According to PBEsol, AlRe3 (Fm-3m, #225) has a wavenumber of the lowest-lying optical phonon at the Brillouin zone centre (negative if imaginary) of 88.71 cm-1.
According to PBE, CaSiO3 (R-3c) has a wavenumber of the lowest-lying optical phonon at the Brillouin zone centre (negative if imaginary) of 56.03 cm-1, a mean electronic dielectric constant ε∞ of 3.829, a long-wavelength refractive index n∞ averaged over polarisation directions of 1.957 and a double refraction (ne − no) of -0.007. In experiments on CaSiO3 (phase not stated), the refractive index is 1.61. In experiments on CaSiO3 (wollastonite, triclinic, P-1), the size of the birefringence is 0.014 (at 589 nm, natural mineral).
According to SevenNet-0 (machine-learned potential), SiGe5P8 (Pm, #6) has a wavenumber of the lowest-lying optical phonon at the Brillouin zone centre (negative if imaginary) of -109.8 cm-1.
According to PBEsol, HInO2 (Pmn21, #31) has a wavenumber of the lowest-lying optical phonon at the Brillouin zone centre (negative if imaginary) of 100.8 cm-1, a mean electronic dielectric constant ε∞ of 4.324 and a long-wavelength refractive index n∞ averaged over polarisation directions of 2.079.